Crystal  Space group  Case  Theory  Calculated VBM–CBM gap [eV]
K₂AlInSb₂  Cm  SL with (m, n) = (3, 3)  HSE06  0.58
MoWO₆  P3  SL with (m, n) = (1, 1)  DD-r2SCANH  3.93
HfFeAg4  F-43m  -  HSE06  0.00
U₂SOTe₂  P4̄m2  SL with (m, n) = (1, 1)  LDA  0.00